Calculated properties

Calculations on a zinc atom occupying a magnesium lattice site (ZnMg) in Mg2Rh5B2Ge in P4/mbm, no. 127 (doped with 12.5% zinc) with r2SCAN meta-GGA yield a cell parameter a of 9.326 angstrom, a length of lattice vector c of 2.902 angstrom, a mean dopant–neighbour distance over the 15 closest atoms of 2.816 angstrom and a volumetric strain based on volume per atom of -0.329 %. With r2SCAN meta-GGA, we obtain for PtBi2(001) in Pnnm, no. 58 (10.4 Å thick) a WF of 4.5 eV. With DFT-LDA, we obtain for a neutral P vacancy in SrLaPSe in R3m (28-atom cell) (remark: doubtful: the k-mesh, or the interpolation on it, may be too coarse) a net spin magnetic moment per cell of 0.450 Bohr magnetons. Calculations on Rh5Cu(110) in C2/m, no. 12 (6.8 Å thick) with DFT (PBEsol) yield a WF of 4.7 eV. With DFT (PBEsol), we obtain for a silver atom occupying a magnesium lattice site (AgMg) in Mg2Al3B10 in P6/mmm, no. 191 (doped with 25% silver) a N(E) within ~0.4 eV of EF of 0.119 states/eV per atom. With HSE06 hybrid DFT, we obtain for a platinum atom occupying an aluminum lattice site (PtAl) in CaTi2O4-type MgAl2O4 (substituted fraction x = 1/12) a cell parameter a of 2.809 angstrom, a unit-cell edge length b of 9.249 angstrom, a length of lattice vector c of 9.391 angstrom, a mean dopant–neighbour distance over the 6 closest atoms of 2.078 angstrom and a volumetric strain based on volume per atom of 2.661 %. With DFT (PBEsol), we obtain for Sc2AlSi2 in P4/mbm, no. 127 a N(E) within ~0.4 eV of EF of 0.380 states/eV per atom, a VRH shear modulus G of 79.52 GPa, a Young's modulus (Voigt–Reuss–Hill average) of 191.7 GPa, an elastic tensor component C11 of 194.6 GPa, an elastic tensor component C12 of 72.46 GPa and an elastic tensor component C13 of 66.26 GPa. With r2SCAN+SOC, we obtain for CsCoF3 in P63/mmc a largest atomic spin magnetic moment of 2.735 Bohr magnetons and a magnitude of the largest atomic orbital magnetic moment of 0.097 Bohr magnetons. With DFT (PBEsol), we obtain for a neutral lead vacancy (VPb) in Pb2FeNbO6 in Amm2, no. 38 (30-site supercell, all Δμ = 0 relative to the elemental phases) (remark: not the ground state) a formation enthalpy of 1.9 eV. Calculations on VNICl3 in P-1 with PET-OMAD-S+D3(BJ) (machine-learned potential) yield a mean atomic volume of 24 Å³/atom. With r2SCAN meta-GGA, we obtain for ordered In0.5Ga0.5S(010) in P2_1/m, no. 11 (7.3 Å thick) an E_vac − E_VBM of 5.4 eV. Calculations on a neutral aluminum vacancy (VAl) in Zr3IrRhNiAl3 in P3, no. 143 (27-atom host supercell) with DFT (PBEsol) yield a N(E) within ~0.4 eV of EF of 0.584 states/eV per atom. Calculations on a neutral germanium vacancy (VGe) (site 2 of 3) in Ge3BiGaTe6 in Cm, no. 8 (33-atom host supercell) with r2SCAN+rVV10 yield a N(E) within ~0.4 eV of EF of 0.317 states/eV per atom. Calculations on ordered Ta0.5Nb0.5P in Pc, no. 7 with WC (remark: doubtful: it includes the strain energy of another functional's geometry) yield a heat of formation of -1.0 eV atom⁻¹. With DFT-LDA, we obtain for a neutral iodine vacancy (VI) (next to 2 Ca and 1 Cd) in Ca2CdI6 in C2/m, no. 12 (27-atom host supercell) (remark: doubtful) a net spin magnetic moment per cell of 0.498 Bohr magnetons and a largest atomic spin magnetic moment of 0.103 Bohr magnetons. With DFT (PBEsol), we obtain for the (100) surface of CeCo2Ge2 in I4/mmm (4.0 Å film) an average nearest-neighbour interatomic distance of 2.216 angstrom, an extent of the slab's atomic coordinates along the surface normal of 2.941 angstrom and a shortest interatomic distance d_min of 2.186 angstrom.